Simulation summary

Within r²SCAN+rVV10, Hf0.5Zr0.5O2:La,P (9.38 and 9.38 cat%, respectively) in the monoclinic P21/c phase (stress-free, one quasi-random Hf13Zr13La3P3O64 cell) is found to have an average AIM (Bader) charge of La of 2.13 e, an average AIM (Bader) charge of Hf of 2.72 e, an average AIM (Bader) charge of Zr of 2.68 e, an average AIM (Bader) charge of P of 3.85 e and an average AIM (Bader) charge of O of -1.38 e.
Within r2SCAN, a defect pair of an Y atom occupying a Hf lattice site and a F atom occupying an O lattice site in zircon-type HfSiO4 (charge 0, Cs symmetry, local vibrational mode: the only one, mainly a stretch of Si-F, in a phonon gap) (remark: its lab check passed, but had no case like this) is found to have a harmonic frequency of 757 cm^-1 and a harmonic vibrational frequency with silicon-30 substituted for silicon-28 at a site 1.65 Å from the defect's fluorine atom of 748 cm^-1.
the reaction MoCp2Cl2* → MoCp2Cl* + Cl* on Mo(110) precovered with 3.4 C2H5 per nm² (1.75 nm² cell) was studied in harmonic transition-state theory on r²SCAN+rVV10//rev-vdW-DF2 (remark: the same calculation in rev-vdW-DF2 missed its lab check on clean surfaces' barriers; an adsorbed state may be short-lived; it may split as it lands; may be too fast, as any rise to the separated fragments isn't counted), where its log10(k_f/s⁻¹) at 200 °C equals 8.6, its log10(k_f/s⁻¹) at 300 °C equals 9.3 and its log10(k_f/s⁻¹) at 400 °C equals 9.7.
the aqueous cleavage of the Ge-O bond of Ge(GeH3)3-OH (a cluster model of germanium) by HF2⁻ (3 further explicit waters, etchant at 1 mol/L, associative path) was studied in B3LYP-D4/C-PCM (remark: this method missed its lab check), where its free energy difference at 25 °C between the two points that fix the ωB97M-V barrier (upper minus lower) equals 43.5 kJ mol⁻¹.
The etch step (*O)2SiF2 + F(g) → (*O)SiF3 + *O• (F• breaking the Si-O back bond, from the Si side; once the site has reacted with 1 HF) on α-cristobalite SiO2(101) with an F coverage of 4.9 nm⁻² (1.63 nm² cell) was studied in rev-vdW-DF2//r²SCAN+rVV10 (remark: not checked against measurements; a structure isn't fully relaxed), where its pre-reaction adsorption energy, negative for a bound state equals -0.54 eV.
Within RPBE//rev-vdW-DF2, the reaction Ti(N(CH3)2)2Cl* → Ti(N(CH3)2)Cl* + N(CH3)2* on Si/Ti-terminated Ti5Si3(0001) (remark: the program warned about an electronic state) is found to have an E_TS − E_IS, with the adsorbed reactant as initial state of 0.49 eV.
the gas-phase reaction Ru(acac)2(CO) + C6H5OH → RuH(OC6H5)(acac)2(CO) (second reactant: a molecular model of a phenolic hydroxyl; surface modeled: an oxidised carbon mask, or a resist; acac: acetylacetonate) was studied in PBE0-D3(BJ)//ωB97X-D3(BJ) (remark: not checked against measurements; a species has a lower, rearranged form; the path may end in a higher isomer of the product; a species is a high-lying triplet, not what would really form), where its enthalpy change from reactants to products at 298 K equals 186.9 kJ mol⁻¹.
Within r²SCAN with HSE06 band edges, C on O's site in ZrSiO4 (space group I41/amd) (with the pure elements as reservoirs) (remark: not checked against measurements) is found to have a formation energy for E_F in the middle of the band gap of 8.89 eV and a most stable charge state with the Fermi level at midgap of 0.00 e.
Within LAK on r²SCAN geometries, an O atom (bonded to 1 Ga and 3 Zn at 1.83 to 2.46 Å) in amorphous In-Ga-Zn oxide (In:Ga:Zn = 1:1:4) (defect-free, quenched sample 6) (remark: such values missed their lab check; a learned potential made the glass) is found to have a ¹⁷O C_Q of 4.03 MHz.
Within optB88-vdW//rev-vdW-DF2, Al(CH3CH(CH2)CH3)2Cp adsorbed on Al-terminated D023-ZrAl3(110) (remark: the same calculation in rev-vdW-DF2 missed its lab check; some starts fell apart, so it may be short-lived) is found to have an E_form vs. Al(CH3CH(CH2)CH3)2Cp(g) of -1.41 eV and a formation energy with Al(s), CH4(g) and H2(g) as reference states of 9.25 eV.
Within HSE06 on r²SCAN geometries, hydrogen-doped c-SrTiO3 (Pm-3m) (H on 4.17% of O sites, 2.1×10²¹ H atoms per cm³) (periodic array of neutral dopants, at the undoped r2SCAN lattice, no spin-orbit coupling) (remark: not checked against measurements) is found to have a ΔE_V on doping (host-core aligned) of -0.112 eV, a band-unfolding weight of the VBM state of 80 %, a hydrogen character of the valence band edge of 0.0 %, a doping-induced conduction band edge shift (aligned at the host cores) of 0.109 eV, a CBM spectral weight of 99 % and a H-projected weight of the conduction-band edge of 0.0 %.
zirconium diffusion in bulk face-centered cubic copper was studied in r2SCAN (remark: this method missed its lab check), where its Zr–V pair migration energy (Cu sites) equals 0.70 eV.